## an α-In2Se3-type monolayer of Ga2S3, at +4% biaxial strain, in a form with sixfold metals and the middle anion centred (AbCaB), on the polar form's lattice
LDA results
remark: not checked against measurements
ΔE$_{tot}$ w.r.t. the polar polymorph: 504.17 meV per 5-atom cell

## an α-In2Se3-type monolayer of Ga2Se3, in a form with sixfold metals and the middle anion centred (AbCaB), on the polar form's lattice
r2SCAN+rVV10 results
remark: not checked against measurements
ΔE$_{tot}$ w.r.t. the polar polymorph: 463.84 meV per 5-atom cell